compound; symmetry; case; method; remark; zirconium-91 principal hyperfine coupling (smallest in magnitude) [MHz]; ⁹¹Zr principal hyperfine coupling constant of intermediate magnitude [MHz]; zirconium-91 principal hyperfine coupling (largest in magnitude) [MHz]
monoclinic ZrO2; -; Tc substitutional on Zr, charge -3, spin 1, about C1 symmetry, nucleus: Zr with 7 O at 2.13 to 2.30 Å and 1 Tc at 2.71 Å, 2.71 Å from the atom with the most spin; HSE06 hybrid DFT; "hardly checked against measurements for such a metal; this charge is never the stable one; the ground state is unsure; the isotropic part is numerically unsure by about 3 MHz; the isotropic part lacks core polarization"; 1.27; -3.42; -4.41
HfZrO4; #7; La substitutional on Zr next to a W substitutional on Hf, polar orthorhombic phase, Hf and Zr in alternate (001) planes, charge -2, spin 3/2, about C1 symmetry, nucleus: Zr with 7 O at 2.05 to 2.22 Å, 3.48 Å from the atom with the most spin; HSE06 hybrid DFT; "hardly checked against measurements for such a metal; the isotropic part is numerically unsure by about 3 MHz; the isotropic part lacks core polarization"; -4.31; -4.72; -5.49